DFT results

According to one-shot HSE06 on r²SCAN+rVV10 orbitals and geometries, a free-standing ZrO2 slab (parent phase: polar orthorhombic Pca21, orientation: (111), cation layers: 2) (polar axis c, with 1 × (OH⁻ added on the positive face and H⁺ added on the negative face) per 46 Å² cell) (remark: not checked against measurements; sensitive to the arrangement of H) has a change in ionisation energy from the bare film (from the bulk band edge, mean of both faces) of -0.52 eV.

At the one-shot HSE06 on r²SCAN+rVV10 orbitals and geometries level, a free-standing (100) slab of monoclinic (P21/c) Hf0.5Zr0.5O2 with 6 cation layers (Hf and Zr in alternate planes, with 2 H2O taken up on each face per 27 Å² cell) (remark: not checked against measurements; sensitive to the arrangement of H) shows a change in ionisation energy from the bare film (from the bulk band edge, mean of both faces) of -1.07 eV.